Within transition-state theory on optB88-vdW//r2SCAN+rVV10, the reaction [C6H5N]H* + HfCp(NMe2)3 → [C6H5N]Hf(C5H5)(NMe2)2* + HNMe2 (HfCp(NMe2)3 = (cyclopentadienyl)tris(dimethylamido)hafnium) at a full inhibitor layer of aniline (bound by aniline → C6H6N* + ½ H2; 2.7 per nm²) on bare tungsten(110) (supercell area 1.48 nm², p_gas = 10 Pa) (remark: not checked against measurements; with estimated vibrations) is found to have a common logarithm of the forward reaction rate coefficient (per second, from the adsorbed state) at 250 °C of -6.0. Within r2SCAN+rVV10, the reaction O-H* + Hf(NMe2)4 → O-Hf(NMe2)3* + HNMe2 (Hf(NMe2)4 = tetrakis(dimethylamido)hafnium) at a full inhibitor layer of butyl(dimethylamino)dimethylsilane (bound by SiMe2(nBu)(NMe2) + H* → SiC6H15* + C2H7N; 2.5 per nm²) on a-HfO2 slab with 6.7 surface OH per nm² (surface cell area 1.19 nm²) (remark: a surface atom is drawn up, over an unknown barrier; an unconfirmed saddle; one patch of a glass that a learned potential made) is found to have a q_Bader of the reacting O atom at the transition state of -1.34 e, a q_Bader of the reacting H atom at the transition state of 0.54 e, a q_Bader of the reacting Hf atom at the transition state of 2.46 e and a q_Bader of the reacting N atom at the transition state of -1.25 e. Within transition-state theory on ωB97M-V//r2SCAN+rVV10, the reaction Co(CO)3(NO) → Co(CO)2(NO)* + CO at a full inhibitor layer of (dimethylamino)trimethylsilane (bound by SiMe3(NMe2) + H* → SiC3H9* + C2H7N; 2.8 per nm²), less one molecule per cell, on a-SiO2 slab with 4.1 surface OH per nm² (supercell area 1.45 nm², p_gas = 10 Pa) (remark: not checked against measurements; from a constrained structure, not a true saddle; its electronic state is in doubt; one patch of a glass that a learned potential made; the slab has a lower form; with estimated vibrations) is found to have a log10 of the net rate per site in s⁻¹ at 150 °C, ignoring competing reactions of -6.5, a log10 of the net rate per site in s⁻¹ at 250 °C, ignoring competing reactions of -5.1 and a log10 of the net rate per site in s⁻¹ at 350 °C, ignoring competing reactions of -4.1. The reaction Ru(cymene)(chd) → C16H21Ru* + H* (by C-H scission; Ru(cymene)(chd) = (1,3-cyclohexadiene)(p-cymene)ruthenium) on bare Pt(111) (1.07 nm² cell) was studied in r2SCAN+rVV10 (remark: crowded by its periodic images; its electronic state is in doubt), where its q_Bader of the reacting C atom at the transition state equals -0.13 e and its q_Bader of the reacting H atom at the transition state equals 0.01 e. The reaction Ru(tmm)(CO)3 → RuC6H6O2* + CO* (Ru(tmm)(CO)3 = tricarbonyl(trimethylenemethane)ruthenium) on Mo(110)-(2×1)-O (0.5 ML, threefold hollow sites) (supercell area 1.12 nm², p_gas = 10 Pa) was studied in transition-state theory on r2SCAN+rVV10 (remark: this method missed its lab check on sticking probabilities; a lower, reacted state exists; the product can fall back, so it assumes a further step that takes 1 s; with estimated vibrations), where its log10 of the net rate per site in s⁻¹ at 150 °C, ignoring competing reactions equals -1.2, its log10 of the net rate per site in s⁻¹ at 250 °C, ignoring competing reactions equals -3.9, its log10 of the net rate per site in s⁻¹ at 350 °C, ignoring competing reactions equals -5.7 and its log10 of the net rate per site in s⁻¹ at 450 °C, ignoring competing reactions equals -7.0. Within optB88-vdW//r2SCAN+rVV10, the reaction RuO4 → RuO4* (between the inhibitors) at a full inhibitor layer of butyltrihydroxysilane (bound by Si(nBu)(OH)3 → SiC4H11O3* + ½ H2; 5.4 per nm²), less one molecule per cell, on bare copper(111) (surface cell area 1.48 nm²) (remark: not checked against measurements; the inhibitors move aside, over an unknown barrier; the reference layer relaxed to a lower form; the top may be a constrained point on the way into the layer) is found to have a transition-state level, with the zero of energy at the separated reactants of -0.15 eV and an ETS − EIS, with the adsorbed state as initial state (IS) of 0.73 eV. Methoxo(methyl)bis(methylcyclopentadienyl)hafnium adsorbed on Ru(0001), with a quarter layer of O in hcp hollows (2×2) (1.01 nm² cell, gas at 10 Pa) was studied in transition-state theory on r2SCAN+rVV10 (remark: not checked against measurements; crowded by its periodic images), where its common logarithm of the fraction of sites occupied by the intact molecule at equilibrium at 250 °C, disregarding reactions equals -0.1. Within transition-state theory on r2SCAN+rVV10, the reaction CoCp2 → Co(C5H5)* + C5H5* (CoCp2 = bis(cyclopentadienyl)cobalt) on bare TiN(100) slab (supercell area 1.16 nm², p_gas = 10 Pa) (remark: this method missed its lab check on sticking probabilities; a higher saddle may lie on the way; a lower path may exist; a structure isn't fully relaxed) is found to have a log10 of the prefactor of the reaction from the adsorbed state in s⁻¹ at 250 °C of 12.7.